Calculated properties

Compound, Symmetry, System, Functional, Remark, Result
Zn3Mg3SSe5, "Cm, No. 8", 1 + 1 superlattice, DFT (PBE), -, conduction-band effective mass 0.14 m0
ordered GeS1.5Se0.5, "P3m1, No. 156", -, r2SCAN+D3(BJ), doubtful: it includes the strain energy of another functional's geometry, formation energy -0.29 eV atom⁻¹